Computed values

Compound	Symmetry	Case	Method	Remark	Result
amorphous In-Ga-O with In:Ga = 1:2	-	O atom (bonded to 2 In and 1 Ga at 1.89 to 2.15 Å), non-defective cell, melt-quench realization 1	HSE06 on r²SCAN geometries	such values missed their lab check; a learned potential made the glass	¹⁷O quadrupole coupling C_Q (eQV_zz/h) 5.18 MHz
aqueous-phase rupture of the Si–O linkage in Si(OH)F2-OSi(OH)3, a cluster mimicking SiO2, by HF2⁻ in the presence of NH4⁺	-	3 further explicit waters, etchant at 1 mol/L, its parts already together, a second alternative to the lowest path found, associative path	r²SCAN-D4/SMD//B3LYP-D4	this method missed its lab check	largest free energy barrier at 25 °C measured from the reactants or any preceding minimum 33.1 kJ/mol
gas-phase dissociative ionization e⁻ + HfCl(OEt) → Hf(OEt) + Cl⁺ + 2 e⁻	-	-	PBE0-D3(BJ)//ωB97X-D3(BJ)	not checked against measurements; the spin-orbit correction may lower a closed shell slightly too much	E_th (thermochemical, 0 K) 18.11 eV
H penetration into Rh(110)	-	1.6 H/nm², most stable subsurface site at depth ≤ 2.15 Å → most stable site at depth 2.15–4.3 Å, no tunneling correction	BEEF-vdW + harmonic transition-state theory on rescaled rev-vdW-DF2 geometries and vibrations	-	log₁₀(k/s⁻¹) at 200 °C 8.0; log₁₀(k/s⁻¹) at 300 °C 8.8; log₁₀(k/s⁻¹) at 400 °C 9.4
gaseous PtS2	-	name: platinum disulfide	ωB97M-V//ωB97X-D3(BJ)	spin-contaminated	Pt 5d AO contribution to the ionized MO (vertical ionization) 37 %; S 3p AO contribution to the ionized MO (vertical ionization) 36 %; Pt 6s AO contribution to the ionized MO (vertical ionization) 25 %; r_rms of the orbital vacated on vertical ionisation 1.7 angstrom
Ta–O bond cleavage in TaO(OH)2-OTaO(OH)2 (a cluster model of Ta2O5) by HF2⁻ in aqueous solution	-	1 M etchant, 3 more waters treated explicitly, bond from the metal to the incoming group forms first	ωB97M-V/SMD//B3LYP-D4	this method missed its lab check; rough, as its top isn't a saddle; the metal has fewer neighbors than in many solids, so may react far more easily than its film; the metal may hold too few waters; ωB97M-V's barriers on metals are below measured ones; forms with a further bridge, which can be much lower, were left out	ΔG‡ component at 25 °C from the electronic energy in vacuum 147.1 kJ/mol; contribution of implicit solvation to the free energy of activation at 25 °C -60.3 kJ/mol; contribution of the zero-point energy change to the free energy of activation at 25 °C 1.3 kJ/mol; ΔH_therm contribution to ΔG‡(25 °C) -1.9 kJ/mol; entropic component of the activation free energy (−TΔS, 25 °C) 1.1 kJ/mol
Sc3P2	Pnma	r2SCAN structure, axes b < a < c	r²SCAN + Boltzmann transport with a constant mean free path	this method missed its lab check; the mean Hall coefficient's sign depends on the scattering that is assumed; so anisotropic that a polycrystal's value can lie far from the mean	ordinary low-field Hall coefficient R_H for B ∥ a at 295 K (negative for electrons) -2.42 ×10⁻¹⁰ m³/C; low-field Hall coefficient R_0 for H ∥ b at T = 295 K -5.58 ×10⁻¹⁰ m³/C; low-field ordinary Hall coefficient R_H at 295 K for B ∥ c -3.16 ×10⁻¹⁰ m³/C; ordinary R_H at 295 K (low-field limit, directional average, negative if electron-like) -3.72 ×10⁻¹⁰ m³/C
gas-phase dissociative ionization e⁻ + AlMe2(NMe3) → AlMe(NMe3)⁺ + CH3 + 2 e⁻	-	-	PBE0-D3(BJ)//ωB97X-D3(BJ)	not checked against measurements	E_th (thermochemical, 0 K) 8.22 eV
dissociation of adsorbed SiClF3 into SiClF2* and F* on Si-terminated CoSi2(111)	-	-	harmonic transition-state theory on optB88-vdW//rev-vdW-DF2	the same calculation in rev-vdW-DF2 missed its lab check on barriers	base-10 logarithm of the forward reaction rate constant in s⁻¹ at 200 °C 0.6; base-10 logarithm of the forward reaction rate constant in s⁻¹ at 300 °C 2.6; base-10 logarithm of the forward reaction rate constant in s⁻¹ at 400 °C 4.1; log10 of the backward rate constant in site⁻¹ s⁻¹ at 300 °C and unit coverages -0.6; log₁₀ of the surface reaction probability per collision from the gas phase at 300 °C -10.3
gaseous Mg(allyl)2⁺	-	doublet, cation of: bis(allyl)magnesium	ωB97X-D3(BJ)	-	shortest central atom–ligand distance d(Mg–C) 2.163 angstrom; longest centre–ligand distance r_max(Mg–C) 2.597 angstrom; allyl-Mg-allyl angle 169 degrees
amorphous SiO2 with 4.1 OH per nm²	-	reaction O-H* + Mo(C6H6)2 → O-Mo(C6H6)(C6H6·H)*, 1.45 nm² cell	rev-vdW-DF2//r²SCAN+rVV10	r2SCAN+rVV10 missed its lab check on barriers; a lower path may exist; a structure isn't fully relaxed; one patch of a glass that a learned potential made; the slab has a lower form	ΔE‡ relative to the separated reactants 0.01 eV
amorphous mixed oxide of indium, gallium and zinc in the atomic proportions 3:1:1	-	In atom (bonded to 5 O; to 6 O without the defect; 1.69 Å from the defect) at an O vacancy (charge 0; the missing O was bonded to 2 In and 1 Zn; nearest metals In at 1.7 Å, Zn at 1.8 Å, In at 1.9 Å, In at 3.3 Å and Zn at 3.3 Å)	DFT (r2SCAN)	such values missed their lab check, which had only other elements; a learned potential made the glass; it may ionize in a larger cell; includes a lasting rearrangement of the glass	¹¹⁵In quadrupolar coupling constant C_Q 236 MHz; electric-field-gradient (EFG) asymmetry η 0.25